Computed values

r2SCAN run on NiAs-type CoSb (P63/mmc) finished: E_f = -0.03 eV/atom; vs measured: formation enthalpy = -41.8 kJ/mol (γ)
HSE06 run on tetragonal MnNdAsO (P4/nmm) (remark: 4f levels left out) finished: theoretical lowest direct bandgap = 1.75 eV
a fit to the RPA's screening (on r²SCAN's bands) run on tetragonal BeZnBPN4 (I-4) finished: inverse screening length μ = 1.53 Å⁻¹
r2SCAN run on cubic NpN2 (111) (Fm-3m) finished: workfunction = 5.36 eV
r²SCAN+rVV10 run on monoclinic GeSi2Se6 (P2_1/c) finished: E_f = -0.43 eV/atom
r2SCAN run on tetragonal AuCsGeS4 (001) (P4_2/mnm) finished: surface energy per unit area = 0.14 J/m^2
r2SCAN run on Ir4PtBe16Ge3 (P-43m) finished: net magnetic moment μ = 0.00 μ_B/atom
r2SCAN run on monoclinic La2Ca3N4 (Cm) finished: density = 4.34 g/cm³, energy relative to competing phases = 64 meV/atom, cohesive energy per atom = 4.84 eV/atom
r2SCAN run on orthorhombic Ga12Co3Mn (Amm2) finished: incompressibility = 109 GPa
r²SCAN+rVV10 run on NbVO4F2 (P-1) finished: theoretical lowest direct bandgap = 1.65 eV
r2SCAN run on triclinic ZrMg3O5 (P-1) finished: net magnetic moment μ = 0.00 μ_B/atom
r²SCAN+rVV10 run on monoclinic NbBiSbSe6 (C2) finished: density = 6.16 g/cm³, energy relative to competing phases = 64 meV/atom, cohesive energy per atom = 3.64 eV/atom, DOS at the Fermi level = 0.13 per eV per atom
r2SCAN run on orthorhombic Cd3Mg2S5 (Imm2) finished: atomic volume = 24.2 Å³ per atom
r²SCAN+U run on monoclinic Mo3Ni2Li2O12 (C2/c) finished: modulus of rigidity (G) = 37 GPa, modulus of elasticity = 94 GPa
r²SCAN+U+rVV10 run on Cu2MoO4 (R-3) finished: incompressibility = 34 GPa
r2SCAN run on tetragonal Al16Co2Fe2Nb3Mg (P4/mmm) finished: theoretical band gap Eg = 0.00 eV
r2SCAN run on MnCoB (Pnma), (010) surface finished: workfunction = 4.12 eV
r2SCAN run on monoclinic MoMn3N4 (C2/m) finished: density = 6.84 g/cm³, energy relative to competing phases = 10 meV/atom, cohesive energy per atom = 4.92 eV/atom, DOS at the Fermi level = 0.16 per eV per atom
the learned potential PET-MAD, at its own relaxed structure and not DFT's run on triclinic Pt2O3 (P-1) finished: MLIP-relaxed volume = 12.30 Å³ per atom, formation energy from a machine learning potential at its own optimized geometries = -0.373 eV/atom, ML-potential decomposition energy (negative if stable, all structures relaxed with the same potential) = 211 meV/atom
r2SCAN run on cubic HfRaO3 (Pm-3m) finished: modulus of rigidity (G) = 108 GPa, modulus of elasticity = 267 GPa
r²SCAN+U run on SrBiCoSbO6 (P21) finished: E_f = -1.90 eV/atom
r2SCAN run on Cu2O3 (R-3c) finished: E_f = -0.56 eV/atom
r²SCAN+rVV10 run on orthorhombic SrBr2Cl4 (Cmce) finished: density = 3.30 g/cm³, energy relative to competing phases = 49 meV/atom, cohesive energy per atom = 2.73 eV/atom
r2SCAN run on NbCoPd4 (Amm2) finished: maximum local moment m_max = 2.00 μ_B, magnetic polarization J = 0.00 T, absolute value of the spin polarization at EF = 0.00 %, energy advantage of parallel spin alignment over the best alternative arrangement = -7 meV per magnetic atom
r²SCAN+rVV10 run on TiRu2P3 (Pnma) finished: atomic volume = 14.3 Å³ per atom
r²SCAN+rVV10 run on orthorhombic In12P10S3 (100) (Cmc2_1) finished: surface energy per unit area = 0.62 J/m^2
r²SCAN+rVV10 run on trigonal IrO7N2 (P312) finished: atomic volume = 12.4 Å³ per atom
r²SCAN+rVV10 run on rhombohedral VNaSe2 (R-3m) finished: incompressibility = 55 GPa
r2SCAN run on cubic Fe4ZrMg (F-43m) finished: density = 6.52 g/cm³, cohesive energy per atom = 4.38 eV/atom, DOS at the Fermi level = 1.089 per eV per atom
r2SCAN run on tetragonal CrMoTaC (P4mm) finished: density = 10.89 g/cm³, energy relative to competing phases = 45 meV/atom, cohesive energy per atom = 6.48 eV/atom, DOS at the Fermi level = 0.32 per eV per atom
r²SCAN+rVV10 run on trigonal WMnZn2S6 (P-3) (remark: the magnetic order is undecided) finished: maximum local moment m_max = 3.32 μ_B, magnetic polarization J = 0.05 T, absolute value of the spin polarization at EF = 52 %, energy advantage of parallel spin alignment over the best alternative arrangement = -5 meV per magnetic atom
r2SCAN run on BaRhI6 (P-1), no spin finished: atomic volume = 46.2 Å³ per atom